| compound | symmetry | method | result |
|---|---|---|---|
| ordered Sc0.25Al0.75N | Cm, no. 8 | r²SCAN | conduction-band density of states effective mass 0.34 m0; density of states effective mass of holes mdh 7.68 m0; smallest vertical gap to the next band up among states near the conduction band edge 0.60 eV; minimum directional electron effective mass 0.32 m0; heaviest principal electron mass 0.42 m0; splitting between the spin-up and spin-down conduction band minima 0.00 eV |
| Bi2InO4F | C2/m, no. 12 | a calculation of effective masses (r²SCAN on HSE06's structure, without spin-orbit coupling) | conduction-band density of states effective mass 0.90 m0; density of states effective mass of holes mdh 3.28 m0; average effective mass of holes 1.89 m0; smallest vertical gap to the next band up among states near the conduction band edge 0.91 eV; minimum directional electron effective mass 0.38 m0; heaviest principal electron mass 1.19 m0 |